orthorhombic MnSb4 in Fmmm, #69 / r²SCAN / volume 27.4 Å³ per atom
Hf3Ta3In2 in I4mm / PBEsol / bulk modulus 133 GPa